Simulation summary

Formula & System & Method & Remark & Calculated doping-induced band gap change between the host-like band edges [eV] \\
\hline
Sn-doped InAs (F-43m, 5.6×10²⁰ cm⁻³, 3.12% of In sites substituted) & periodic array of neutral dopants, at the undoped r2SCAN+rVV10 lattice, no spin-orbit coupling & HSE06 on r2SCAN geometries & this method missed its lab check & -0.077 \\
InP (F-43m) with a substitutional cadmium concentration of 1.2×10²¹ cm⁻³ (6.25% of the indium sublattice) & periodic array of neutral dopants, at the undoped r2SCAN+rVV10 lattice, no spin-orbit coupling & HSE06 on r2SCAN geometries & this method missed its lab check & -0.033 \\
SnO2 (P42/mnm) with Ce on 3.12% of the Sn sites (8.6×10²⁰ cm⁻³) & periodic array of neutral dopants, at the undoped r2SCAN lattice, no spin-orbit coupling & TASK on r2SCAN geometries & the same calculation in HSE06 missed its lab check; other states lie between the host-like edges & 0.193 \\
β-Ga2O3 (C2/m) with Sn on 1.67% of the Ga sites (6.3×10²⁰ cm⁻³) & periodic array of neutral dopants, site beside 6 O, at the undoped r2SCAN lattice, site symmetry m, no spin-orbit coupling & r2SCAN & the same calculation in HSE06 missed its lab check & -0.044 \\
InGaZnO4 (R3m) with S on 6.25% of the O sites (3.1×10²¹ cm⁻³) & crystal with Ga and Zn in separate layers, periodic array of neutral dopants, site beside 1 Ga and 3 Zn, at the undoped r2SCAN lattice, site symmetry 3m, no spin-orbit coupling & HSE06 on r2SCAN geometries & this method missed its lab check; another form is close in energy, and other methods may prefer it & -0.450 \\
SnO2 (space group P42/mnm) with 1.56% of the O atoms replaced by F (8.6×10²⁰ cm⁻³) & periodic array of neutral dopants, at the undoped r2SCAN lattice, no spin-orbit coupling & TASK on r2SCAN geometries & the same calculation in HSE06 missed its lab check & -0.059 \\
Ta-substituted In2O3 (Ia-3, 3.12% of In atoms replaced, dopant density 9.5×10²⁰ cm⁻³) & periodic array of neutral dopants, site beside 6 O, at the undoped r2SCAN lattice, site symmetry 2, no spin-orbit coupling & LAK on r2SCAN geometries & the same calculation in HSE06 missed its lab check; another form is close in energy, and other methods may prefer it & 0.068 \\
InP (F-43m) with Cd on 3.12% of the In sites (6.1×10²⁰ cm⁻³) & periodic array of neutral dopants, at the undoped r2SCAN+rVV10 lattice, no spin-orbit coupling & HSE06 on r2SCAN geometries & this method missed its lab check & -0.035 \\
Re-doped 2H-MoSe2 (P63/mmc) with 2% of Mo sites substituted (3.2×10²⁰ cm⁻³) & bulk layered crystal, periodic array of neutral dopants, at the undoped r2SCAN+rVV10 lattice, no spin-orbit coupling & LAK on r2SCAN+rVV10 geometries & the same calculation in HSE06 missed its lab check & -0.010 \\
4H polytype of SiC (P6₃mc) in which gallium occupies 1.56% of the carbon sites (7.6×10²⁰ dopants per cm³) & periodic array of neutral dopants, site beside 4 Si (hexagonal), at the undoped r2SCAN lattice, site symmetry 3m, no spin-orbit coupling & r2SCAN & not checked against measurements; another form is close in energy, and other methods may prefer it & 0.127 \\
Si3Ge (P-4m2) with Sb on 2.08% of the Ge sites (2.5×10²⁰ cm⁻³) & ordered alloy, periodic array of neutral dopants, at the undoped r2SCAN lattice, no spin-orbit coupling & TASK on r2SCAN geometries & the same calculation in HSE06 missed its lab check & -0.050 \\
Sb-doped 3C-SiC (F-43m) with 3.7% of the Si sites substituted (1.8×10²¹ cm⁻³) & periodic array of neutral dopants, at the undoped r2SCAN lattice, no spin-orbit coupling & r2SCAN & the same calculation in HSE06 missed its lab check & -0.033 \\
InGaZnO4 (space group R3m) doped with 3.1×10²¹ cm⁻³ Zr on 25% of the Ga sites & crystal with Ga and Zn in separate layers, periodic array of neutral dopants, at the undoped r2SCAN lattice, no spin-orbit coupling & r2SCAN & the same calculation in HSE06 missed its lab check & 0.211 \\
InGaZnO4 (space group R3m) doped with 3.1×10²¹ cm⁻³ Ti on 25% of the Ga sites & crystal with Ga and Zn in separate layers, periodic array of neutral dopants, at the undoped r2SCAN lattice, no spin-orbit coupling & LAK on r2SCAN geometries & the same calculation in HSE06 missed its lab check; dopant states pin the Fermi level, so the carrier count is an estimate & 0.320 \\
bulk Ge (Fd-3m) containing Te_Ge defects at a site fraction of 1.56% (6.8×10²⁰ cm⁻³) & periodic array of neutral dopants, at the undoped r2SCAN lattice, no spin-orbit coupling, conduction band edge taken at L & HSE06 on r2SCAN geometries & this method missed its lab check; the band edge that is followed isn't the host's outermost in this method & -0.049 \\
GaAs (F-43m) with a substitutional aluminum concentration of 1.4×10²¹ cm⁻³ (6.25% of the gallium sublattice) & periodic array of neutral dopants, at the undoped r2SCAN lattice, no spin-orbit coupling & LAK on r2SCAN geometries & the same calculation in HSE06 missed its lab check & 0.093 \\